compound & space group & system & theory & remark & result \\
\hline
an extra Rh atom in amorphous La2Si2O7 & - & charge +1, mean over cells & DFT (r2SCAN) & a learned potential made the glass & Bader charge of Rh (at the start of migration) 0.51 e; net spin moment (at the start of migration) 0.0 μB; distance from Rh to its nearest atom (at the start of migration) 2.05 Å; strain energy of the glass (at the start of migration) 1.35 eV \\
PtAl2 intermetallic & Fm-3m & Mg diffusion by exchange with a vacancy, substitutional on the Al site, paired with an Al vacancy, chemical potentials limited by the elemental phases or spontaneous vacancy formation, competing compounds neglected & optB86b-vdW on r2SCAN geometries & the same calculation in r2SCAN missed its lab check; diffusion in real samples may be far faster & activation energy of diffusion with equilibrium vacancies (Pt-rich) 1.83 eV; activation energy of diffusion with equilibrium vacancies (Al-rich) 3.16 eV \\
the gas-phase dissociative electron attachment e⁻ + Cu(acac)(py) → Cu(acac)⁻ + pyridine & - & acac: acetylacetonato, py: pyridine & B2GP-PLYP-D3(BJ)//ωB97X-D3(BJ) & not checked against measurements & thermochemical threshold energy at 0 K 1.18 eV \\
ion-pair production in the gas phase (e + Mn(SiH3)(CO)5 → CO⁺ + Mn(SiH3)(CO)4⁻ + e) & - & - & ωB97M-V//ωB97X-D3(BJ) & not checked against measurements; far from the other functionals & thermochemical threshold energy at 0 K 13.62 eV \\
AlN (aluminum nitride) & - & nearest-neighbor Ge_Al–Hf_Al pair, charge 0, atom: Ge with 3 N at 1.97 to 1.98 Å, part of the defect & PBEsol ΔSCF on r2SCAN geometries & such values missed their lab check & core-level Ge 2p binding-energy shift (relative to Ge on Al's site at charge +1) -1.71 eV \\
diamond-cubic Ge & Fd-3m & N on Ge's site next to Sn on Ge's site, in its lowest form at each charge & hybrid DFT (HSE06) & it may have changed its form & change in formation energy at -2% biaxial strain in the (001) plane in the most favourable orientation (charge -1, Fermi level at the valence band top) -455 meV \\
bare Si0.5Ge0.5(100) slab with surface dimers buckled in a p(2 × 2) pattern & - & surface Ge atom (bonded to 3 Si, and to Hf of the adsorbate; 0.3 Å below the adsorbate-free surface's top heavy atom) beside intact adsorbed Hf(NMe2)4, adsorption density 0.82 nm⁻² & r2SCAN on r2SCAN+rVV10 geometries & one random arrangement of the alloy; a bond of the surface opens & Bader charge of Ge (ground state) -0.51 e; Bader charge of Ge (with the core hole, counting its charge) -0.97 e \\
alpha-Al2O3 & R-3c & C on Al's site next to Zr on Al's site, charge +1, spin 1/2, about C3 symmetry, nucleus: Al with 6 O at 1.77 to 2.21 Å, 3.0 Å from the atom with the most spin, mean of 3 alike & hybrid DFT (HSE06) & this charge is never the stable one; the sign means little, as η is near 1 & quadrupole coupling eQVzz/h of ²⁷Al -7.23 MHz; field-gradient asymmetry η 0.94 \\
Mn_i in amorphous Al2O3 & - & charge state 0, averaged over cells & DFT (r2SCAN) & not checked against measurements; a learned potential made the glass; charge or spin leaves the guest in some cells; an electronic state is unsure; a lower path may be missing & barrier to migrate 10 Å from its lowest site 2.56 eV \\
dissociative (e,2e) ionization of gas-phase W(PF3)4 to PF3⁺ and neutral W(PF3)3 & - & - & ωB97M-V//ωB97X-D3(BJ) & not checked against measurements & thermochemical threshold energy at 0 K 13.16 eV \\
SiO2 on (1-100)-oriented SiC (4H polytype) & - & added C atom (bonded to 3 C at 1.47 to 1.53 Å; 0.9 Å into the 4H-SiC from the interface) at interstitial C (charge +2; 0.9 Å into the 4H-SiC from the interface) in a stack & hybrid DFT (HSE06) & one small model of the interface; includes a wider rearrangement of the stack; atoms move off their sites & intrinsic-atomic-orbital (IAO) charge of C (ground state) 0.18 e \\
amorphous Ga-Zn oxide (Ga:Zn = 5:1) & - & H atom (neighbours Ga at 1.70 Å (which has 4 O), Zn at 1.72 Å (4 O); nearest O at 2.45 and 2.52 Å) at an O vacancy with one H 2.4 Å away (charge -1; as H on metal; the missing O was bonded to 3 Ga; the metals nearest to the vacant site are Ga at 1.5 Å, Ga at 1.7 Å, Ga at 2.1 Å, Ga at 3.1 Å and Zn at 3.4 Å) & LAK on r2SCAN geometries & such values missed their lab check, which had only other elements; a learned potential made the glass; metals trap two of the electrons; the sign means little, as η is near 1 & quadrupole coupling C_Q of ²H 0.045 MHz; field-gradient asymmetry η 0.89 \\